At the RPBE//rev-vdW-DF2 level, the reaction MoO2Cl2* + SiCl3* → MoO2Cl* + SiCl4* on Si-terminated Mo5Si3(110) (remark: this method puts whole depositions too far uphill) shows a reaction energy at infinite separation of the adsorbed species of 0.02 eV.